Cs3ClBr2 (P-3m1) by HSE06 => lattice constant a 5.121 Å, lattice constant c 12.57 Å, density 3.456 g/cm³, mean distance to the nearest neighbour 3.606 Å, shortest distance between two atoms 3.553 Å